Calculated properties

Ba₂TeSe₃ in Immm, mobile electrons
functional: r2SCAN + spin-orbit coupling
remark: The undoped crystal's own electrons and holes change the coefficient by 10 μV/K or more up to 10²¹ per cm³ at 300 K, up to 10²¹ at 600 K and up to 10²¹ at 900 K, and the second set's often at heavier doping and lower temperature too. Those values, of which some even have their sign reversed, hang on the overlap, and on giving electrons and holes the same relaxation time. r2SCAN can close a real gap. HSE06 gives these bands no gap
maximum S²σ/τ at 300 K: 2.7 ×10¹⁰ W/(m K² s)
maximum S²σ/τ at 600 K: 0.055 ×10¹⁰ W/(m K² s)
maximum S²σ/τ at 900 K: 0.32 ×10¹⁰ W/(m K² s)

TaO(PO₄) in Pnma, hole-type charge carriers
functional: HSE06 + spin-orbit coupling
maximum S²σ/τ at 300 K: 17 ×10¹⁰ W/(m K² s)
maximum S²σ/τ at 600 K: 24 ×10¹⁰ W/(m K² s)
maximum S²σ/τ at 900 K: 27 ×10¹⁰ W/(m K² s)

Sr₃Ga₃N₅ in P1̄, mobile electrons
functional: HSE06 + spin-orbit coupling
maximum S²σ/τ at 300 K: 2.0 ×10¹⁰ W/(m K² s)
maximum S²σ/τ at 600 K: 5.5 ×10¹⁰ W/(m K² s)
maximum S²σ/τ at 900 K: 9.8 ×10¹⁰ W/(m K² s)

Ca₂WO₅ in P2₁/c, mobile electrons
functional: HSE06 + spin-orbit coupling
maximum S²σ/τ at 300 K: 16 ×10¹⁰ W/(m K² s)
maximum S²σ/τ at 600 K: 27 ×10¹⁰ W/(m K² s)
maximum S²σ/τ at 900 K: 30 ×10¹⁰ W/(m K² s)

Cu₂Ga₂TeSe₃ in C2, hole-type charge carriers
functional: r2SCAN + spin-orbit coupling
remark: The undoped crystal's own electrons and holes change the coefficient by 10 μV/K or more up to 10¹⁸ per cm³ at 600 K and up to 10¹⁹ at 900 K, and the second set's often at heavier doping and lower temperature too. Those values, of which some even have their sign reversed, hang on the gap, and on giving electrons and holes the same relaxation time. r2SCAN usually makes a gap too narrow. HSE06 gives these bands a gap of 1.22 eV
maximum S²σ/τ at 300 K: 10 ×10¹⁰ W/(m K² s)
maximum S²σ/τ at 600 K: 35 ×10¹⁰ W/(m K² s)
maximum S²σ/τ at 900 K: 58 ×10¹⁰ W/(m K² s)

CdAlSbTe in R3m, holes
functional: HSE06 + spin-orbit coupling
maximum S²σ/τ at 300 K for abs(S) ≥ 100 μV/K: 4.2 ×10¹⁰ W/(m K² s)

Ba3Sr3Sb2N2 in P63/mmc, electrons
functional: HSE06 + spin-orbit coupling
maximum S²σ/τ at 300 K: 7.4 ×10¹⁰ W/(m K² s)
maximum S²σ/τ at 600 K: 22 ×10¹⁰ W/(m K² s)
maximum S²σ/τ at 900 K: 38 ×10¹⁰ W/(m K² s)

half-Heusler ZrCoBi, hole-type charge carriers
functional: r2SCAN + spin-orbit coupling
remark: The undoped crystal's own electrons and holes change the coefficient by 10 μV/K or more up to 10¹⁹ per cm³ at 900 K, and the second set's often at heavier doping and lower temperature too. Those values hang on the gap, and on giving electrons and holes the same relaxation time. HSE06 gives these bands a gap of 1.24 eV
maximum S²σ/τ at 300 K: 38 ×10¹⁰ W/(m K² s)
maximum S²σ/τ at 600 K: 95 ×10¹⁰ W/(m K² s)
maximum S²σ/τ at 900 K: 130 ×10¹⁰ W/(m K² s)